{"compound": "rhombohedral SrPuO4", "space_group": "R-3m", "system": "neutral Pu on the Sr site (Pu_Sr), calculated in a cell of 24 atoms", "method": "DFT-r2SCAN", "net spin magnetisation per cell [Bohr magnetons]": 14, "largest local spin magnetic moment μ_spin [Bohr magnetons]": 3.420}
{"compound": "rhombohedral cesium hexafluoroosmate(V) (CsOsF6)", "space_group": "R-3m", "method": "DFT-PBEsol", "net magnetization [μ_B/atom]": 0.38}